Calculated properties

the gas-phase dissociative electron attachment e⁻ + Se(NH2) → Se⁻ + NH2 by r2SCAN-D4//ωB97X-D3(BJ) (remark: not checked against measurements) -> thermodynamic threshold (T = 0 K) 0.68 eV